{"compound": "SrScF₅", "space_group": "P1̄, No. 2", "method": "rVV10", "remark": "doubtful: it includes the strain energy of another functional's geometry", "formation energy [eV per atom]": -3.94}
{"compound": "Ag₆TeS₆", "space_group": "R3̄m, No. 166", "method": "WC", "remark": "doubtful: it includes the strain energy of another functional's geometry", "formation energy [eV per atom]": 0.04}